First-principles data

When the SiH3OC(CH3)(CHC(CH3)(O)) adsorbate on Ir(100) is calculated with r2SCAN+rVV10//rev-vdW-DF2 (remark: the same calculation in rev-vdW-DF2 missed its lab check on binding energies; a lower, chelated state may have been missed), the ΔG of adsorption at 200 °C and a pressure of 10 Pa, harmonic adsorbate model is -1.04 eV, the ΔG of adsorption at 300 °C and a pressure of 10 Pa, harmonic adsorbate model is -0.73 eV and the ΔG of adsorption at 400 °C and a pressure of 10 Pa, harmonic adsorbate model is -0.42 eV.
We ran GGA-PBEsol on a 3-atom Ru cluster on α-cristobalite SiO2(101) with 4.9 Cl per nm² (lowest form found, unreacted with the surface) (remark: the same calculation in r2SCAN+rVV10 missed its lab check; may include a change of the surface itself; rests on an intact structure that is metastable against reacting with the surface) and found that its −E_form per atom of the adsorbed cluster, relative to isolated adatoms (positive = stable) is 1.69 eV.
We ran B2GP-PLYP-D3(BJ)//ωB97X-D3(BJ) on the gas-phase dissociative electron attachment e⁻ + AlMe2(hmds) → AlMe(hmds)⁻ + CH3 (hmds: bis(trimethylsilyl)amido) (remark: not checked against measurements) and found that its thermodynamic threshold (T = 0 K) is 2.44 eV.
We ran r²SCAN on NbSi2 (P6222) (C40 structure, in tension along [0001], other stresses relaxed) and found that its strain energy at 15% tensile strain is 281.9 meV atom⁻¹.
When a Zn atom (bonded to 4 O at 1.93 to 2.19 Å) in a-InGaZnO (In:Ga:Zn = 10:1:1) (pristine, quenched model 7) is calculated with r²SCAN (remark: such values missed their lab check; a learned potential made the glass), the ⁶⁷Zn quadrupole coupling constant (C_Q) is 26.3 MHz and the quadrupolar asymmetry is 0.42.
When a Ga atom (bonded to 4 O; 3.88 Å from the defect) at interstitial H (charge -1; as a hydroxyl; nearest metals Zn at 2.5 Å, Ga at 2.7 Å, In at 2.7 Å, Zn at 2.7 Å and In at 2.9 Å) in a-InGaZnO (In:Ga:Zn = 3:1:1) is calculated with r²SCAN (remark: not checked against measurements; a learned potential made the glass; it may ionize in a larger cell; metals trap two of the electrons, and in HSE06 such forms are almost never as stable as charge +1; without the cell's charged background, about 0.2 eV higher per unit of positive charge; with the core hole its sign may differ), the Ga 1s binding energy shift in the initial-state approximation, relative to the Ga mean in the pristine film is 0.05 eV and the initial-state contribution to the Ga 1s binding energy shift, referenced to the same atom with no defect present is -0.13 eV.
We ran r²SCAN on Al3Ni2 (P-3m1) (D5₁₃ lattice, sheared in [-12-10] on (0001) with the cell free to relax all other stresses) (remark: the indices depend on the axes' setting, which may be turned 180° about c from the usual one) and found that its small-strain shear modulus is 103 GPa.
We ran PBE0-D3(BJ)//ωB97X-D3(BJ) on the gas-phase dissociative electron attachment e⁻ + In(NH2)(NHtBu)2 → In(NH2)(NHtBu) + NHtBu⁻ (remark: not checked against measurements) and found that its thermodynamic threshold (T = 0 K) is 2.03 eV.